DFT results

r2SCAN+rVV10 gives IrSbSe4 in P2_1/m an enthalpy of formation of -0.18 eV atom⁻¹.